Computed values

Ge(111), with one H on each top Ge atom, etch step (*Ge)SiBr3 + H2O(g) → *GeH + SiBr3(OH)(g) (H2O breaking the last Si-Ge back bond), 1.25 nm² cell by RPBE//r2SCAN+rVV10 (remark: r2SCAN+rVV10 missed its lab check on barriers) -> activation barrier relative to the adsorbed reactants 1.51 eV, energy of the transition state with respect to the infinitely separated reactants 1.58 eV, E(TS) − E(adsorbed products) 2.29 eV, overall E<sub>a</sub> (max. rise from any state to a later one, incl. desorption) 1.58 eV
hydroxylated α-cristobalite SiO<sub>2</sub>(101) (4.9 OH/nm², single silanols), etch step (*O)3Si(CH3) + HF(g) + H2O(g) → (*O)3SiF + CH4(g) + H2O(g) (HF replacing CH3, with H2O as the proton's relay), 1.63 nm² cell by HSE06-D3(BJ)//r2SCAN+rVV10 with a CCSD(T) cluster correction (remark: r2SCAN+rVV10 missed its lab check on barriers; a higher saddle may lie on the way; a lower path may exist; other bonds change too) -> activation barrier relative to the adsorbed reactants 2.37 eV, energy of the transition state with respect to the infinitely separated reactants 1.17 eV, E(TS) − E(adsorbed products) 3.00 eV
F/NH-terminated β-Si<sub>3</sub>N<sub>4</sub>(0001) (6.0 F/nm², 6.0 NH/nm²), etch step (*N)2(*NH)SiF + HF(g) + H2O(g) → (*N)(*NH)SiF2 + *NH + H2O(g) (HF breaking the Si-N back bond (to *N), with H2O as the proton's relay), 1.50 nm² cell by HSE06-D3(BJ)//r2SCAN+rVV10 (remark: r2SCAN+rVV10 missed its lab check on barriers) -> activation barrier relative to the adsorbed reactants 1.38 eV, energy of the transition state with respect to the infinitely separated reactants 0.48 eV, E(TS) − E(adsorbed products) 0.70 eV
hydroxylated monoclinic HfO2(001), with 7.6 bridging OH per nm², reaction O-H* + TiCl4 → O-TiCl3* + HCl (first ligand exchange), 1.06 nm² cell by HSE06-D3(BJ)//r2SCAN+rVV10 (remark: r2SCAN+rVV10 missed its lab check on barriers; a lower path may exist) -> energy barrier relative to the adsorbed reactants 1.59 eV, barrier height measured from the separated reactants -0.83 eV, reverse energy barrier starting from an intermediate 1.53 eV